Computed values

Formula	Space group	Functional	Result
Y2MgSn2	P4/mbm	DFT (r2SCAN)	net moment 0.0 μB/atom
TiFeNiAl	P4/nmm, no. 129	DFT (r2SCAN)	density 6.42 g/cm³; energy above competing phases -37 meV/atom; cohesive energy 4.92 eV/atom; states at Fermi level 0.34 per eV per atom
TaWC2	P6_3/mmc, no. 194	r2SCAN+rVV10	calculated band gap 0.0 eV
PbB6	Pm-3m, no. 221	DFT (r2SCAN)	calculated least direct gap 1.48 eV
CsMoF3	I4/mcm, no. 140	r2SCAN+U	net moment 0.0 μB/atom
Ba2GaNbO6	Fm-3m, no. 225	r2SCANh	calculated band gap 4.6 eV
ordered Ba0.2Sr0.8O	I4/mmm, no. 139	DFT (r2SCAN)	energy of formation -2.9 eV/atom
CeCu2P2	I4/mmm	DFT-PBE	energy of formation -0.7 eV/atom
KNaO	P4/nmm	hybrid DFT (HSE06)	calculated band gap 3.8 eV
Na2NiSe2	C2/m, no. 12	DFT (r2SCAN)	density 3.89 g/cm³; energy above competing phases 30 meV/atom; cohesive energy 3.24 eV/atom
Tl6ThI10	P-1, no. 2	r2SCAN+rVV10	volume 42 Å³/atom
As2O5	P2_12_12_1, no. 19	an optimally tuned hybrid (PBE-based, with a spin-orbit correction)	calculated excess of the least direct gap over the band gap, by the optimally tuned hybrid 0.00 eV
Rb2NaAuF6	Fm-3m, no. 225	DFT (r2SCAN)	volume 16 Å³/atom
Al(CO3)(OH)	Cc, no. 9	hybrid DFT (HSE06)	calculated least direct gap 7.09 eV; density 2.35 g/cm³; energy above competing phases 50 meV/atom
Cs2Hg2I5Br	P1	hybrid DFT (HSE06)	calculated least direct gap 2.83 eV
c-Na3PSe4	-	DFT (r2SCAN)	volume 24 Å³/atom